Computed values

Ca3YLu2Rh6 (Cmmm) by DFT (r2SCAN) -> V/N 19.4 A^3/atom